First-principles data

When Ga/Nb co-substituted Pca2₁ HfO$_{2}$ (Ga on 12.5% of cation sites, Nb on 12.5% of cation sites) (stress-free, one quasi-random Hf24Ga4Nb4O64 cell, uniform polarization reversal with the polar and spacer layers swapping roles) is calculated with LDA (remark: the same calculation in r2SCAN+rVV10 missed its lab check; real films switch at far lower fields), the intrinsic coercive field from the path's steepest slope (forward) is 11.7 MV/cm and the intrinsic coercive field from the path's steepest slope (backward) is 9.9 MV/cm.